Calculated properties

PBEsol with a finer k-mesh on r²SCAN+rVV10 geometries gives a shorted capacitor of monoclinic (P21/c) ZrO2 (001) between O-ended RuO2(100) electrodes (8 cation planes thick, clamped to the polar phase's lattice, twofold axis a along the polar phase's long axis, rutile RuO2 strained to fit the film, abrupt single-domain model) (remark: not checked against measurements; an electrode reconstructed; an energy is sensitive to spin; an electrode reconstructed in the reference capacitor; the film didn't stay polar in the reference capacitor) an energy relative to the same capacitor with a film that started polar of 13 meV per formula unit.